| formula | symmetry | theory | result |
|---|---|---|---|
| trigonal RbPdCr₂O₈ | #147 | DFT-r2SCAN | electron mass m* in the basal (ab) plane 2.6 m0 |
| triclinic C₁₈H₁₂FNO₃ | #2 | r2SCAN+rVV10 | conduction-band effective mass along the [110] axis 1.9 m0; electron mass 6° off the [11̄0] direction 43 m0 |
| tetragonal Ti₂Pt₂InBi | #122 | DFT-r2SCAN | electron mass m* in the basal (ab) plane 1.1 m0; electron effective mass along [001] 2.0 m0 |
| monoclinic KIn₂UCl₈ | #10 | r2SCAN+rVV10 | electron mass 13° off the [101] direction 2.5 m0; conduction-band effective mass along the [101̄] axis 5.5 m0 |